DFT results

1. tetragonal ZrTiNi (P4/nmm): r2SCAN meta-GGA absolute value of the nuclear quadrupole coupling constant of titanium 13.2 MHz, highest nuclear quadrupole resonance frequency of titanium 2.82 MHz, Vzz(Ni) -0.07 ×10²¹ V/m², η of the EFG at Ni 0.00, absolute value of the nuclear quadrupole coupling constant of nickel 0.276 MHz, highest nuclear quadrupole resonance frequency of nickel 0.138 MHz
2. Sc2Ni5AlB2 (P4/mbm): r2SCAN meta-GGA absolute value of the nuclear quadrupole coupling constant of aluminum 3.39 MHz, highest nuclear quadrupole resonance frequency of aluminum 1.02 MHz, Vzz(B) -0.24 ×10²¹ V/m², η of the EFG at B 0.77, absolute value of the nuclear quadrupole coupling constant of boron 0.240 MHz, highest nuclear quadrupole resonance frequency of boron 0.131 MHz
3. hexagonal Ti2Mn3Ru (P63/mmc): r2SCAN meta-GGA absolute value of the nuclear quadrupole coupling constant of manganese 16.7 MHz, highest nuclear quadrupole resonance frequency of manganese 4.56 MHz, Vzz(Ru) -3.13 ×10²¹ V/m², η of the EFG at Ru 0.17, absolute value of the nuclear quadrupole coupling constant of ruthenium 34.8 MHz, highest nuclear quadrupole resonance frequency of ruthenium 10.4 MHz
4. trigonal Na4Mg(SCN)6 (P-31c): r2SCAN meta-GGA absolute value of the nuclear quadrupole coupling constant of sulfur 36.0 MHz, highest nuclear quadrupole resonance frequency of sulfur 18.0 MHz
5. tetragonal TiS (I41md): r2SCAN meta-GGA absolute value of the nuclear quadrupole coupling constant of sulfur 1.80 MHz, highest nuclear quadrupole resonance frequency of sulfur 0.994 MHz
6. triclinic VAu3Al (P-1): r2SCAN meta-GGA absolute value of the nuclear quadrupole coupling constant of aluminum 0.913 MHz, highest nuclear quadrupole resonance frequency of aluminum 0.269 MHz
7. hexagonal Sc3Mg2Pd3 (P63/mcm): r2SCAN meta-GGA absolute value of the nuclear quadrupole coupling constant of magnesium 0.980 MHz, highest nuclear quadrupole resonance frequency of magnesium 0.294 MHz, Vzz(Pd) -5.90 ×10²¹ V/m², η of the EFG at Pd 0.92, absolute value of the nuclear quadrupole coupling constant of palladium 94.2 MHz, highest nuclear quadrupole resonance frequency of palladium 25.3 MHz
8. VS2 (R-3m): r2SCAN+rVV10 absolute value of the nuclear quadrupole coupling constant of sulfur 7.11 MHz, highest nuclear quadrupole resonance frequency of sulfur 3.55 MHz
9. rhombohedral CaBi2TiO6 (R3): r2SCAN meta-GGA absolute value of the nuclear quadrupole coupling constant of titanium 18.2 MHz, highest nuclear quadrupole resonance frequency of titanium 3.89 MHz
10. tetragonal ScMg2ZrCu2Au2 (P-4m2): r2SCAN meta-GGA absolute value of the nuclear quadrupole coupling constant of zirconium 3.85 MHz, highest nuclear quadrupole resonance frequency of zirconium 1.15 MHz, Vzz(Cu) -0.31 ×10²¹ V/m², η of the EFG at Cu 0.28, absolute value of the nuclear quadrupole coupling constant of copper 1.66 MHz, highest nuclear quadrupole resonance frequency of copper 0.839 MHz
11. rhombohedral Ni3Zn3Ge (R-3m): r2SCAN meta-GGA absolute value of the nuclear quadrupole coupling constant of zinc 19.7 MHz, highest nuclear quadrupole resonance frequency of zinc 5.70 MHz, Vzz(Ge) 7.86 ×10²¹ V/m², η of the EFG at Ge 0.00, absolute value of the nuclear quadrupole coupling constant of germanium 37.3 MHz, highest nuclear quadrupole resonance frequency of germanium 6.21 MHz
12. hexagonal NbIrIn (P-62m): r2SCAN meta-GGA absolute value of the nuclear quadrupole coupling constant of indium 221 MHz, highest nuclear quadrupole resonance frequency of indium 36.8 MHz